First-principles data

With ωB97M-V//ωB97X-D3(BJ), we obtain for the appearance of H⁺ from gaseous TaHCl₂ under electron impact (co-products: TaCl₂ + 2 e⁻) (remark: not checked against measurements; a ground state's spin is unsure) a thermochemical threshold energy at 0 K of 16.60 eV.

Calculations on the etch step *Al + *OH + HF(g) + NH3(g) → *Al-F + H2O(g) + NH3(g) (HF turning OH into H2O, with NH3 as the proton's relay) on AlN(0001) surface with three quarters of its outermost Al atoms capped by OH and the remainder by H₂O (lateral cell size: 1.00 nm²) with rev-vdW-DF2//r2SCAN+rVV10 (remark: not checked against measurements; other bonds change too; the polar slab has an unscreened field; the surface is metastable, as it has a lower form) yield a reaction energy (from the separated reactants to the separated products) of -0.25 eV and a reaction energy (from the separated reactants to the adsorbed products, before desorption) of -1.51 eV.

Calculations on the gas-phase reaction e + AlCl₂(AsH₃) → AsH₃⁺ + AlCl₂ + 2e with ωB97M-V//ωB97X-D3(BJ) (remark: not checked against measurements) yield a thermochemical threshold energy at 0 K of 10.07 eV.

Calculations on Ta(NMe2)5 adsorbed on bare α-Al2O3(0001) (coverage 0.73 per nm², reacted: split into TaC8H24N4 (on Al and O) and C2H6N (on Al), 1 Ta-N bond opened) with RPBE-D3//r2SCAN+rVV10 (remark: not checked against measurements; other products may be lower) yield a reactive adsorption energy from the gas (negative if exothermic) of -4.02 eV.

Calculations on an O atom (bonded to 1 In and 2 Ga; 3.47 Å from the defect) at interstitial H (charge +1; as a hydroxyl; nearest metals Ga at 2.4 Å, Zn at 2.5 Å, Ga at 3.1 Å, In at 3.2 Å and Zn at 3.7 Å) in a-In–Ga–Zn–O with cation ratio In:Ga:Zn = 3:2:1 with r2SCAN meta-GGA (remark: not checked against measurements; a learned potential made the glass; without the cell's charged background, about 0.2 eV higher per unit of positive charge; with the core hole its sign may differ) yield an initial-state O 1s binding-energy shift (relative to its element's mean in the defect-free film) of 0.35 eV and an initial-state O 1s binding-energy shift (relative to the same atom without the defect) of 0.14 eV.

Calculations on C₂H₅ on Hf/N-terminated HfN(100) with r2SCAN+rVV10//rev-vdW-DF2 (remark: the same calculation in rev-vdW-DF2 missed its lab check; the program warned about an electronic state) yield a formation energy (against CH4(g) and H2(g)) of 0.50 eV.

With scalar-relativistic CCSD(T), we obtain for an isolated pair of neutral As and Y atoms (lowest electronic state found, relative to the separate atoms) (remark: not checked against measurements) an interaction energy (1.6 Å apart) of 13.19 eV, an interaction energy (1.8 Å apart) of 4.444 eV, an interaction energy (2 Å apart) of -0.053 eV and an interaction energy (2.2 Å apart) of -2.028 eV.

Calculations on the gas-phase dissociative electron attachment e⁻ + AlH2 → AlH + H⁻ with CCSD(T)//ωB97X-D3(BJ) (remark: not checked against measurements) yield a thermochemical threshold energy at 0 K of 1.31 eV.